Calculated properties

crystal & symmetry & method & remark & result \\
\hline
TlHfS$_{2}$Cl & P2$_{1}$/m, #11 & r²SCAN+rVV10 shifted to the HSE06 gap & - & calculated optical absorption onset relative to E$_{g}$ 0.45 eV; direct-transition absorption onset at α = 10 × 10⁴ cm⁻¹ 3.09 eV; α$_{dir}$(589 nm) 0.00 per μm; photovoltaic efficiency limit of a 0.5 μm film from direct optical transitions 12.2 % \\
YbBiO$_{4}$ & P2/c, #13 & r²SCAN shifted to the HSE06 gap & - & calculated optical absorption onset relative to E$_{g}$ 0.09 eV; direct-transition absorption onset at α = 10 × 10⁴ cm⁻¹ 2.31 eV; α$_{dir}$(589 nm) 2.5 per μm; photovoltaic efficiency limit of a 0.5 μm film from direct optical transitions 21.3 % \\
HgInSeCl & P3m1, #156 & r²SCAN+rVV10 shifted to the HSE06 gap & - & calculated optical absorption onset relative to E$_{g}$ 1.16 eV; direct-transition absorption onset at α = 10 × 10⁴ cm⁻¹ 2.77 eV; α$_{dir}$(589 nm) 0.00 per μm; photovoltaic efficiency limit of a 0.5 μm film from direct optical transitions 5.5 % \\
RuSeS & Pmn2$_{1}$, #31 & r²SCAN shifted to the HSE06 gap & - & calculated optical absorption onset relative to E$_{g}$ 0.58 eV; direct-transition absorption onset at α = 10 × 10⁴ cm⁻¹ 2.34 eV; α$_{dir}$(589 nm) 0.86 per μm; photovoltaic efficiency limit of a 0.5 μm film from direct optical transitions 13.6 % \\
CuPuBr$_{6}$ & C2/m, #12 & r²SCAN+rVV10 shifted to the HSE06 gap & - & calculated optical absorption onset relative to E$_{g}$ 0.32 eV; direct-transition absorption onset at α = 10 × 10⁴ cm⁻¹ 2.19 eV; α$_{dir}$(589 nm) 1.2 per μm; photovoltaic efficiency limit of a 0.5 μm film from direct optical transitions 19.1 % \\
Na$_{3}$Dy$_{3}$PaS$_{8}$ & R$\bar{3}$m, #166 & r²SCAN shifted to the HSE06 gap & 4f levels left out & calculated optical absorption onset relative to E$_{g}$ 0.12 eV; direct-transition absorption onset at α = 10 × 10⁴ cm⁻¹ 4.58 eV; α$_{dir}$(589 nm) 2.2 per μm; photovoltaic efficiency limit of a 0.5 μm film from direct optical transitions 19.6 % \\
zinc phosphorus triselenide & C2/m, #12 & r²SCAN+rVV10 shifted to the HSE06 gap & - & calculated optical absorption onset relative to E$_{g}$ 0.60 eV; direct-transition absorption onset at α = 10 × 10⁴ cm⁻¹ 3.24 eV; α$_{dir}$(589 nm) 0.00 per μm; photovoltaic efficiency limit of a 0.5 μm film from direct optical transitions 6.4 % \\
copper antimony ditelluride & Pnma, #62 & r²SCAN+rVV10 shifted to the HSE06 gap & - & calculated optical absorption onset relative to E$_{g}$ 0.32 eV; direct-transition absorption onset at α = 10 × 10⁴ cm⁻¹ 1.30 eV; α$_{dir}$(589 nm) 56 per μm; photovoltaic efficiency limit of a 0.5 μm film from direct optical transitions 19.6 % \\
inverse trirutile Mn$_{2}$TeO$_{6}$ & P4$_{2}$/mnm, #136 & r²SCAN+U shifted to the HSE06 gap & - & calculated optical absorption onset relative to E$_{g}$ 0.00 eV; direct-transition absorption onset at α = 10 × 10⁴ cm⁻¹ 2.52 eV; α$_{dir}$(589 nm) 0.00 per μm; photovoltaic efficiency limit of a 0.5 μm film from direct optical transitions 12.2 % \\
PuOBr$_{2}$ & Immm, #71 & r²SCAN+rVV10 shifted to the HSE06 gap & - & calculated optical absorption onset relative to E$_{g}$ 0.64 eV; direct-transition absorption onset at α = 10 × 10⁴ cm⁻¹ 3.14 eV; α$_{dir}$(589 nm) 0.00 per μm; photovoltaic efficiency limit of a 0.5 μm film from direct optical transitions 5.3 % \\
Ca$_{3}$PdAs$_{2}$ & Pnma, #62 & r²SCAN shifted to the HSE06 gap & - & calculated optical absorption onset relative to E$_{g}$ 0.02 eV; direct-transition absorption onset at α = 10 × 10⁴ cm⁻¹ 1.68 eV; α$_{dir}$(589 nm) 27 per μm; photovoltaic efficiency limit of a 0.5 μm film from direct optical transitions 21.9 % \\
Cs$_{2}$Au$_{2}$ThSe$_{4}$ & C2/m, #12 & r²SCAN+rVV10 shifted to the HSE06 gap & - & calculated optical absorption onset relative to E$_{g}$ 0.22 eV; direct-transition absorption onset at α = 10 × 10⁴ cm⁻¹ 2.53 eV; α$_{dir}$(589 nm) 2.1 per μm; photovoltaic efficiency limit of a 0.5 μm film from direct optical transitions 22.3 % \\
DyCoH$_{6}$ & R$\bar{3}$m, #166 & r²SCAN shifted to the HSE06 gap & 4f levels left out & calculated optical absorption onset relative to E$_{g}$ 1.08 eV; direct-transition absorption onset at α = 10 × 10⁴ cm⁻¹ 3.86 eV; α$_{dir}$(589 nm) 0.00 per μm; photovoltaic efficiency limit of a 0.5 μm film from direct optical transitions 0.8 % \\
CuFeV$_{4}$O$_{12}$ & C2, #5 & r²SCAN+U shifted to the HSE06 gap & - & calculated optical absorption onset relative to E$_{g}$ 0.03 eV; direct-transition absorption onset at α = 10 × 10⁴ cm⁻¹ 1.55 eV; α$_{dir}$(589 nm) 19 per μm; photovoltaic efficiency limit of a 0.5 μm film from direct optical transitions 32.1 % \\
CsRb$_{2}$Au$_{3}$ & P4/mmm, #123 & r²SCAN shifted to the HSE06 gap + SOC & - & calculated optical absorption onset relative to E$_{g}$ 0.98 eV; direct-transition absorption onset at α = 10 × 10⁴ cm⁻¹ 2.08 eV; α$_{dir}$(589 nm) 11 per μm; photovoltaic efficiency limit of a 0.5 μm film from direct optical transitions 7.1 % \\
K3WBr2Cl6 & C2/m & r²SCAN+U+rVV10 shifted to the HSE06 gap & - & calculated optical absorption onset relative to E$_{g}$ 0.15 eV; direct-transition absorption onset at α = 10 × 10⁴ cm⁻¹ 2.92 eV; α$_{dir}$(589 nm) 2.5 per μm; photovoltaic efficiency limit of a 0.5 μm film from direct optical transitions 26.4 % \\
RbKRhF6 & P3m1 & r²SCAN shifted to the HSE06 gap & - & calculated optical absorption onset relative to E$_{g}$ 0.09 eV; direct-transition absorption onset at α = 10 × 10⁴ cm⁻¹ 3.47 eV; α$_{dir}$(589 nm) 0.00 per μm; photovoltaic efficiency limit of a 0.5 μm film from direct optical transitions 5.0 % \\
ScFe$_{2}$Si$_{2}$ & Pbcm, #57 & r²SCAN shifted to the HSE06 gap & - & calculated optical absorption onset relative to E$_{g}$ 0.26 eV; direct-transition absorption onset at α = 10 × 10⁴ cm⁻¹ 0.59 eV; α$_{dir}$(589 nm) 72 per μm; photovoltaic efficiency limit of a 0.5 μm film from direct optical transitions 0.3 % \\
SrSnOTe & Pbcm, #57 & r²SCAN+rVV10 shifted to the HSE06 gap & - & calculated optical absorption onset relative to E$_{g}$ 0.58 eV; direct-transition absorption onset at α = 10 × 10⁴ cm⁻¹ 2.84 eV; α$_{dir}$(589 nm) 0.41 per μm; photovoltaic efficiency limit of a 0.5 μm film from direct optical transitions 15.5 % \\
Rb$_{2}$HgAuI$_{6}$ & C2/m, #12 & r²SCAN+rVV10 shifted to the HSE06 gap & - & calculated optical absorption onset relative to E$_{g}$ 0.13 eV; direct-transition absorption onset at α = 10 × 10⁴ cm⁻¹ 0.80 eV; α$_{dir}$(589 nm) 19 per μm; photovoltaic efficiency limit of a 0.5 μm film from direct optical transitions 13.1 % \\
Na$_{6}$MoBr$_{12}$ & R$\bar{3}$, #148 & r²SCAN+rVV10 shifted to the HSE06 gap & - & calculated optical absorption onset relative to E$_{g}$ 0.08 eV; direct-transition absorption onset at α = 10 × 10⁴ cm⁻¹ 1.46 eV; α$_{dir}$(589 nm) 30 per μm; photovoltaic efficiency limit of a 0.5 μm film from direct optical transitions 30.3 % \\
SnSi$_{2}$As$_{4}$ & P$\bar{4}$2m, #111 & r²SCAN shifted to the HSE06 gap & - & calculated optical absorption onset relative to E$_{g}$ 0.54 eV; direct-transition absorption onset at α = 10 × 10⁴ cm⁻¹ 1.74 eV; α$_{dir}$(589 nm) 25 per μm; photovoltaic efficiency limit of a 0.5 μm film from direct optical transitions 4.0 % \\
LiSbS$_{2}$ & R$\bar{3}$, #148 & r²SCAN shifted to the HSE06 gap & - & calculated optical absorption onset relative to E$_{g}$ 0.42 eV; direct-transition absorption onset at α = 10 × 10⁴ cm⁻¹ 2.79 eV; α$_{dir}$(589 nm) 0.00 per μm; photovoltaic efficiency limit of a 0.5 μm film from direct optical transitions 11.9 % \\
C$_{2}$H$_{10}$K$_{4}$N$_{2}$OPbSe$_{4}$ & P$\bar{1}$, #2 & r²SCAN+rVV10 shifted to the HSE06 gap & - & calculated optical absorption onset relative to E$_{g}$ 0.00 eV; direct-transition absorption onset at α = 10 × 10⁴ cm⁻¹ 2.42 eV; α$_{dir}$(589 nm) 0.00 per μm; photovoltaic efficiency limit of a 0.5 μm film from direct optical transitions 17.5 % \\
Mg$_{3}$BiSb & P$\bar{1}$, #2 & r²SCAN shifted to the HSE06 gap + SOC & - & calculated optical absorption onset relative to E$_{g}$ 0.36 eV; direct-transition absorption onset at α = 10 × 10⁴ cm⁻¹ 2.19 eV; α$_{dir}$(589 nm) 7.2 per μm; photovoltaic efficiency limit of a 0.5 μm film from direct optical transitions 22.3 % \\
CeNi2F8 & C2/m & r²SCAN+U shifted to the HSE06 gap & - & calculated optical absorption onset relative to E$_{g}$ 0.20 eV; direct-transition absorption onset at α = 10 × 10⁴ cm⁻¹ 2.80 eV; α$_{dir}$(589 nm) 0.34 per μm; photovoltaic efficiency limit of a 0.5 μm film from direct optical transitions 17.0 % \\
Al$_{2}$Te$_{5}$ & I4/m, #87 & r²SCAN+rVV10 shifted to the HSE06 gap & - & calculated optical absorption onset relative to E$_{g}$ 0.22 eV; direct-transition absorption onset at α = 10 × 10⁴ cm⁻¹ 2.17 eV; photovoltaic efficiency limit of a 0.5 μm film from direct optical transitions 19.4 % \\
RbYPuCl$_{6}$ & P$\bar{3}$1c, #163 & r²SCAN+rVV10 shifted to the HSE06 gap & - & calculated optical absorption onset relative to E$_{g}$ 0.04 eV; direct-transition absorption onset at α = 10 × 10⁴ cm⁻¹ 1.90 eV; α$_{dir}$(589 nm) 16 per μm; photovoltaic efficiency limit of a 0.5 μm film from direct optical transitions 24.6 % \\
C$_{30}$H$_{10}$Eu$_{4}$O$_{26}$ & P$\bar{1}$, #2 & r²SCAN+rVV10 shifted to the HSE06 gap & - & calculated optical absorption onset relative to E$_{g}$ 0.06 eV; direct-transition absorption onset at α = 10 × 10⁴ cm⁻¹ 2.37 eV; α$_{dir}$(589 nm) 0.00 per μm; photovoltaic efficiency limit of a 0.5 μm film from direct optical transitions 17.8 % \\
Ca$_{4}$SnSe$_{5}$ & C2/m, #12 & r²SCAN+rVV10 shifted to the HSE06 gap & - & calculated optical absorption onset relative to E$_{g}$ 0.46 eV; direct-transition absorption onset at α = 10 × 10⁴ cm⁻¹ 3.54 eV; α$_{dir}$(589 nm) 0.00 per μm; photovoltaic efficiency limit of a 0.5 μm film from direct optical transitions 4.5 % \\
C$_{16}$H$_{14}$O$_{7}$ & P$\bar{1}$, #2 & r²SCAN+rVV10 shifted to the HSE06 gap & - & calculated optical absorption onset relative to E$_{g}$ 0.03 eV; direct-transition absorption onset at α = 10 × 10⁴ cm⁻¹ 2.61 eV; α$_{dir}$(589 nm) 0.00 per μm; photovoltaic efficiency limit of a 0.5 μm film from direct optical transitions 6.9 % \\
Pb$_{2}$TeSe & R$\bar{3}$m, #166 & r²SCAN+rVV10 shifted to the HSE06 gap & - & calculated optical absorption onset relative to E$_{g}$ 0.27 eV; direct-transition absorption onset at α = 10 × 10⁴ cm⁻¹ 1.74 eV; α$_{dir}$(589 nm) 34 per μm; photovoltaic efficiency limit of a 0.5 μm film from direct optical transitions 25.1 % \\